Calculated properties

At the LAK on r²SCAN geometries level, the metal atom (of those within 4 Å) whose 1s level changes most at interstitial H (charge +1) in a-InGaZnO$_{4}$ (low density, 5.53 g/cc) (remark: such values missed their lab check, which had only other elements; a learned potential made the glass; some sites include a lasting rearrangement of the glass) shows a 11-site mean of the magnitude of C_Q = eQV_zz/h for In-115 where the atom in question is In of 250 MHz, a ¹¹⁵In C_Q magnitude (min. of 11 In sites) of 159 MHz, a maximum magnitude of the ¹¹⁵In quadrupolar coupling constant C_Q over 11 In sites of 326 MHz, a SD (1σ) of abs(C_Q) for ¹¹⁵In over 11 In sites of 47 MHz, a mean magnitude of the ¹¹⁵In quadrupolar coupling constant C_Q over the 7 sites coordinated by 5 O of 269 MHz and a mean magnitude of the ¹¹⁵In quadrupolar coupling constant C_Q over the 4 sites coordinated by 6 O of 218 MHz.